compound & case & method & remark & C_Q(²H) [MHz] & quadrupolar asymmetry parameter η$_Q$ \\
\hline
a-InGaZnO$_4$ cooled at a rate of 270 × 10¹² K/s & H atom (of a hydroxyl; nearest O at 0.975 and 2.08 Å; its O has Zn at 2.00 Å (which has 5 O), Ga at 2.05 Å (6 O), In at 2.25 Å (6 O)) at interstitial H (charge -1; as a hydroxyl; nearest metals Zn at 2.5 Å, Ga at 2.8 Å, In at 2.9 Å, Zn at 3.0 Å and Ga at 3.1 Å) & HSE06 on r²SCAN geometries & such values missed their lab check, which had only other elements; a learned potential made the glass; metals trap two of the electrons, and in HSE06 such forms are almost never as stable as charge +1; includes a lasting rearrangement of the glass & 0.268 & 0.01 \\